First-principles data

Sn2HfGeN4 in No. 8, +2% uniaxial deformation along [010]; DFT-PBEsol (remark: without LO-TO splitting); highest-frequency Γ mode without LO–TO splitting 759 cm^-1